gaseous SiF2ClBr, name: bromochlorodifluorosilane by ωB97M-V//ωB97X-D3(BJ) -> root-mean-square radius of the extra electron's orbital in the relaxed anion 2.1 Å